Calculated properties

[LAK on r2SCAN+rVV10 geometries] Mo-site-doped 2H-MoTe₂ (P63/mmc) with an atomic ratio Ta/(Mo + Ta) of 3.12% (4.1×10²⁰ cm⁻³), bulk layered structure, periodically repeated neutral impurities, r2SCAN+rVV10 lattice of the pure host, spin-orbit coupling not included (remark: the same calculation in HSE06 missed its lab check): optical effective mass along c (undoped host with as many holes in rigid bands) = 1.81 m_e, optical effective mass perpendicular to c (undoped host with as many holes in rigid bands) = 0.965 m_e
[vdW-DF2] SiMe3F adsorbed on bare Mo(110), coverage 0.89 per nm², reacted: split into SiC2H6F (on Mo) and CH3 (on Mo), 1 Si-C bond opened (remark: the same calculation in r2SCAN+rVV10 missed its lab check; other products may be lower): reactive adsorption energy from the gas (negative if exothermic) = -0.12 eV
[LAK on r2SCAN geometries] a-In-Zn-O (cation ratio In:Zn = 1:2), O atom (of a hydroxyl; neighbours Zn at 2.05 Å (which has 4 O), Zn at 2.23 Å (4 O), In at 2.29 Å (6 O), Zn at 2.44 Å (5 O); H at 0.972 Å; 0.97 Å from the defect) at interstitial H (charge +1; as a hydroxyl; nearest metals Zn at 2.4 Å, Zn at 2.6 Å, Zn at 2.6 Å, In at 2.7 Å and Zn at 2.8 Å) (remark: such values missed their lab check; a learned potential made the glass): quadrupole coupling C_Q of ¹⁷O = -6.52 MHz, field-gradient asymmetry η = 0.24
[r2SCAN+rVV10] α-cristobalite SiO₂(101) surface with 4.9 single silanol groups per nm², band of the symmetric C-H stretch of CH2 bonded to two C (one mode per cell) at the reacting site after the step O-H* + Si(nPr)(OMe)3 → O-Si(nPr)(OMe)2* + MeOH, 1.6 nm² per periodic cell (remark: the product may have lower forms): mean length of the stretching bonds = 1.095 Å, Cartesian force constant between the bond's two atoms (along the bond) = 29.1 eV/Å², share of the named motion in the band = 79 %
[HISS] interstitial oxygen in amorphous indium gallium zinc oxide (In:Ga:Zn = 10:1:1), peroxide site, bond lengths at q = 0: O–In 2.09 and 2.24 Å on one end, O–Zn 2.06 Å and O–In 2.14 Å on the other (remark: a learned potential made the glass; not checked against measurements, and a related check on crystals missed; a single hole may be bound too weakly; one site in one model; a lower form of another sort isn't counted): transition level below conduction band (0/-1) = 0.59 eV, transition level below conduction band (-1/-2) = 1.81 eV, transition level above valence band (0/-1) = 2.46 eV, transition level above valence band (-1/-2) = 1.25 eV
[LAK + Landauer transport] F at an interstitial site of the Σ9(221)[1-10] STGB in NiAl with the CsCl structure, 4.06 solute atoms/nm² (remark: the same calculation in r2SCAN missed its lab check on pure metals' clean boundaries; a lower structure may exist; may not be converged): specific resistance added to the clean boundary's = 0.57 fΩ m², specific resistance = 1.75 fΩ m², mean electron reflection probability = 64.9 %, Landauer conductance per area = 0.3711 ×10¹⁵ S/m²
[HISS] InGaZnO₄ (P2/m, no. 10), In monovacancy, cation-ordered structure, In site coordinated by 6 O, average distance 2.19 Å, total magnetic moment 1 μB for q = -2 and 0 μB for q = -3 (remark: such values missed their lab check): emission width at 0 K (hole capture at charge -3) = 0.50 eV
[a mean-field microkinetic model on optB88-vdW//rev-vdW-DF2 (worse than guessing on published processes)] thermal ALD of TiSi2 on Si-terminated C54-TiSi2(111) from TiI4, then SiHCl3, then H2, doses: 10 Pa for 2 s then 100 Pa for 10 s then 100 Pa for 10 s, with 5 s purges (remark: this model missed its lab check; saturation is unsure, as dense layers rebuild the surface; etching; that may be false, as this functional puts deposition too far uphill): net Si growth per cycle (200 °C) = -1.8 atoms/nm², net Ti growth per cycle (200 °C) = -0.89 atoms/nm²
[r2SCAN+rVV10//rev-vdW-DF2] SiBr₃I adsorbate on TaSi₂(10-12), Si-terminated (remark: the same calculation in rev-vdW-DF2 missed its lab check on binding energies): harmonic free energy of adsorption at 10 Pa (200 °C) = 0.77 eV, harmonic free energy of adsorption at 10 Pa (300 °C) = 1.04 eV, harmonic free energy of adsorption at 10 Pa (400 °C) = 1.30 eV
[r2SCAN + dilute-defect thermodynamics] Ni₅Al₃ (Cmmm, no. 65), interstitial Ni, Ni-Ni split interstitial at Ni site, oriented near ⟨001⟩, cell with a < b (remark: not checked against measurements): effective (Arrhenius) formation energy at 300 °C (stoichiometric crystal) = 3.92 eV, effective (Arrhenius) formation energy at 300 °C (0.2 at.% excess Al) = 4.09 eV, effective (Arrhenius) formation energy at 300 °C (0.2 at.% excess Ni) = 3.76 eV
[r2SCAN ΔSCF] a-HfO₂ between two Ti₃AlC(001) contacts, O atom (bonded to 2 Hf at 2.00 to 2.05 Å and 1 Ti at 2.02 Å; 2.0 Å into the amorphous HfO2 from the electrode's outer plane) in a stack (remark: atoms' shifts narrowly missed their lab check; one small model of the interface; the stack's own moments are left out; the oxide's binding energies are probably too high): core-level O 1s binding energy (from the Fermi level, calibrated to one measured line) = 530.87 eV
[transition-state theory on ωB97M-V//r2SCAN+rVV10] amorphous HfO₂ surface bearing 6.7 OH groups per nm², reaction O-H* + Ru(EtCp)(NC4H4) → O-Ru(EtCp)* + pyrrole (Ru(EtCp)(NC4H4) = (ethylcyclopentadienyl)(pyrrolyl)ruthenium), 1.19 nm² periodic slab, gas held at 10 Pa (remark: r2SCAN+rVV10 missed its lab check on sticking probabilities; one patch of a glass that a learned potential made): Arrhenius activation energy of the reaction from the adsorbed state (250 °C) = 1.98 eV, log10 of the rate constant of the reaction from the adsorbed state in s⁻¹ (250 °C) = -6.7, log10 of the reverse rate constant in s⁻¹ (250 °C) = 12.4, log10 of the reaction probability per collision (250 °C) = -7.2
[PBEsol (partly with r2SCAN force constants) + T-matrix and Boltzmann transport] beta-SiC, Te dopant on a C site, defect charge +1, spin moment 1 μB, 1×10²⁰ defects per cm³, 300 K, BTE-RTA, phonon-electron scattering not included (remark: the same calculation in r2SCAN missed its lab check on dopants that give free carriers; the defect's scattering is probably a little low; leaves out scattering by the defect's spin or reorientation; may not be converged in the phonon mesh): phonon frequency (below which 50% of the heat is carried) = 3.3 THz, phonon mean free path (below which 50% of the heat is carried) = 180 nm
[PBEsol on r2SCAN+rVV10 geometries] TiO₂ (rutile), 50% of the full epitaxial strain for an IrO₂ substrate applied to a (111) film, C2/m symmetry, ideal rutile axes ordered a ≤ b (remark: not checked against measurements; its symmetry isn't settled): mean Born effective charge of Ti along a = 6.24 e, mean Born effective charge of Ti along b = 6.24 e, mean Born effective charge of Ti along c = 7.55 e, mean Born effective charge of O along a = -3.12 e, mean Born effective charge of O along b = -3.12 e, mean Born effective charge of O along c = -3.77 e
[DFT-r2SCAN] S_Si at the Σ3 (112)[1-10] STGB in fluorite-structured CoSi₂, solute on the Si site 2.2 Å away from the interface plane, boundary area of 1.04 nm² per solute atom (remark: not checked against measurements): segregation energy from a substitutional site in bulk CoSi2 (negative if bound) = 0.03 eV
[LAK on r2SCAN geometries] amorphous In-Ga-Zn oxide (In:Ga:Zn = 2:2:1), Ga atom (bonded to 4 O; 3.16 Å from the defect) at interstitial H (charge +1; as a hydroxyl; nearest metals Ga at 2.3 Å, Zn at 2.6 Å, Ga at 2.9 Å, In at 3.1 Å and Ga at 3.2 Å) (remark: such values missed their lab check; a learned potential made the glass; includes a lasting rearrangement of the glass): quadrupole coupling C_Q of ⁷¹Ga = 19.8 MHz
[RPBE on r2SCAN geometries] interstitial Si in amorphous Ta₄N₅, relaxed from the largest voids, site-averaged (remark: the same calculation in r2SCAN missed its lab check; a learned potential made the glass; the glass settled further at some sites; single hops understate the barrier to diffusion): barrier of the easiest single hop = 1.07 eV, solution energy at the easiest hop's saddle (against bulk Si) = 1.70 eV
[r2SCAN-D4//PBE0-D3(BJ)] the gas-phase reaction [Sr(NEtMe)2]2 → 2 Sr(NEtMe)2 (remark: not checked against measurements): dissociation enthalpy at 298 K = 236.9 kJ/mol
[r2SCAN+SOC + Boltzmann transport with a constant mean free path] AgAuZn2 (Fm-3m), r2SCAN structure (remark: the same calculation in r2SCAN missed its lab check): apparent carrier density from the size of the mean Hall coefficient at 295 K = 12.0 ×10²² cm⁻³, Hall mobility at 295 K per nm of mean free path = 0.599 cm²/(V s)
[optB88-vdW//r2SCAN+rVV10] clean TiN(100), reaction [C2H5O]* + Ru(dmbd)(CO)3 → [C2H5O]Ru(dmbd)(CO)2* + CO (Ru(dmbd)(CO)3 = tricarbonyl(2,3-dimethylbutadiene)ruthenium) at a full inhibitor layer of ethanol (bound by EtOH → C2H5O* + ½ H2; 6.7 per nm²), less one molecule per cell,, in-plane cell area 1.78 nm² (remark: not checked against measurements; a higher saddle may lie on the way; an unconfirmed saddle): transition-state energy (relative to the separated reactants) = 1.89 eV
[r2SCAN on r2SCAN+rVV10 geometries] amorphous SiO2 with one OH group to six Si (modelled as Si36O75H6), reaction Si-O + H2 → Si-H + H-O of one molecule with one Si-O bond, lowest found in a search over such bonds (remark: barely checked against measurements; the glass is a bond-switching model; probably about 0.2 eV too low, to judge by coupled cluster on molecules): transition-state energy (relative to the free gas and the empty glass) = 2.12 eV
[B2GP-PLYP-D3(BJ)//ωB97X-D3(BJ)] gas-phase dissociative ionization e⁻ + YH(OEt)2 → YH(OEt)⁺ + OEt + 2 e⁻ (remark: not checked against measurements; a structure keeps a stray imaginary mode): thermochemical threshold energy at 0 K = 10.61 eV
[B2GP-PLYP-D3(BJ)//ωB97X-D3(BJ)] ZrCl(OH) → ZrCl + OH (gas phase) (remark: not checked against measurements; a ground state's spin is unsure): bond dissociation energy at 0 K = 5.78 eV
[transition-state theory on r2SCAN+rVV10] Co(0001) (clean surface), reaction MoCl5 → MoCl4* + Cl* at a full inhibitor layer of acetic acid (bound by AcOH → C2H3O2* + ½ H2; 6.8 per nm²), 1.47 nm² periodic slab, gas held at 10 Pa (remark: not checked against measurements; a product has no bond to the surface, and might desorb; each molecule is taken to wait as the bound ion; from a constrained structure, not a true saddle; the adsorbed precursor is ionized, so this holds only at about one per cell; the inhibitors move aside, over an unknown barrier; the product can fall back, so it assumes a further step that takes 1 s; with estimated vibrations): log10 of the net rate per site in s⁻¹, ignoring competing reactions (250 °C) = -4.3, log10 of the net rate per site in s⁻¹, ignoring competing reactions (400 °C) = -4.1, log10 of the net rate per site in s⁻¹, ignoring competing reactions (550 °C) = -5.8
[optB88-vdW//rev-vdW-DF2] AlH₃Cl* → AlH₃* + Cl* on the Al-terminated Al₃Ti(110) surface (remark: this method puts whole depositions too far uphill): reaction energy (each species adsorbed separately) = 0.11 eV
[scalar-relativistic LDA] scandium–iodine neutral-atom pair in isolation, most stable electronic state found, E = 0 for the dissociated atoms (remark: not checked against measurements): interaction energy (0.6 Å apart) = 1049.7 eV, interaction energy (0.7 Å apart) = 621.4 eV, interaction energy (0.8 Å apart) = 394.0 eV, interaction energy (0.9 Å apart) = 262.7 eV, interaction energy (1 Å apart) = 178.7 eV, interaction energy (1.1 Å apart) = 121.4 eV
[r2SCAN+rVV10] ZrO₂ (Pca2₁) doped with Si at 3.12% of the cation sublattice, zero external stress, one Zr₃₁SiO₆₄ SQS supercell, one domain, index 1 for the long axis and 3 for the polar axis, pointing along P relative to fluorite: clamped-ion piezoelectric constant e33 = 0.63 C/m², internal-strain part of the piezoelectric constant e33 = -2.46 C/m², clamped-ion elastic constant C33 = 432 GPa
[r2SCAN+rVV10] Si(111) with one H bonded to every outermost Si atom, etch step (*Si)GeH2(OH) + HF(g) → *SiH + GeH2F(OH)(g) (HF breaking the last Ge-Si back bond), 1.15 nm² slab cell (remark: this method missed its lab check on barriers): activation barrier (from the adsorbed state) = 1.95 eV, transition-state energy (relative to the separated reactants) = 1.39 eV, reverse barrier (from the adsorbed products) = 1.87 eV
[DFT-HSE06] an O dangling bond (backed by one Ge) near the interface of GeO2 on Ge(001), 5.0 Å into the amorphous GeO2 from interface 2, total charge 0, reaction: O-H + H′2 → O-H′ + HH′ (remark: one path at one site in one model; not checked against measurements): forward barrier = 2.86 eV, reverse barrier = 2.86 eV, reaction energy (final less initial state) = 0.00 eV
[transition-state theory on rev-vdW-DF2//r2SCAN+rVV10] otherwise clean Si(001)-2×1, with its top three layers of Ge, reaction Cl* + H* → HCl(g) (recombinative desorption) at neighbouring atoms of two dimers in one row (Ge-Cl and Ge-H), in-plane supercell area 2.36 nm² (remark: r2SCAN+rVV10 missed its lab check on barriers; a state with two lone dangling bonds may have a lower, spin-polarized form; the products lie above the transition state): log10 of the rate constant of crossing the barrier in s⁻¹ (400 °C) = 5.3, log10 of the rate constant of crossing the barrier in s⁻¹ (600 °C) = 7.0, log10 of the rate constant of crossing the barrier in s⁻¹ (800 °C) = 8.1, log10 of the rate constant of crossing the barrier in s⁻¹ (1000 °C) = 8.9
[LAK on r2SCAN geometries] amorphous In-Ga-Zn oxide (In:Ga:Zn = 5:1:3), In atom (neighbours O at 2.08, 2.12, 2.14 and 2.29 Å; nearest metal Ga at 2.99 Å; 1.94 Å from the defect) with the most spin in its sphere at an O vacancy (charge +1; the missing O was bonded to 3 In and 1 Zn; nearest metals In at 1.9 Å, In at 2.1 Å, In at 2.7 Å, Zn at 2.7 Å and In at 3.6 Å) (remark: not checked against measurements; a learned potential made the glass; it may ionize in a larger cell; the isotropic part lacks core polarization; this form is never the stable one in HSE06): isotropic ¹¹⁵In hyperfine coupling = 2412 MHz, principal ¹¹⁵In hyperfine value (smallest in size) = 2330 MHz, principal ¹¹⁵In hyperfine value (middle in size) = 2333 MHz, principal ¹¹⁵In hyperfine value (largest in size) = 2572 MHz
[DFT-r2SCAN] a-In-Zn-O (cation ratio In:Zn = 1:1), Zn atom (neighbours O at 1.88, 1.90, 1.94 and 2.22 Å; H at 1.85 Å; nearest metal Zn at 2.88 Å; 1.85 Å from the defect) at interstitial H (charge 0; as H on metal; nearest metals Zn at 1.8 Å, Zn at 1.8 Å, In at 3.6 Å, In at 3.6 Å and Zn at 3.6 Å) (remark: a learned potential made the glass; this form is never the stable one in HSE06): net s spin on the atom (in its PAW sphere) = -0.010 electrons, net p spin on the atom (in its PAW sphere) = 0.001 electrons, net d spin on the atom (in its PAW sphere) = 0.061 electrons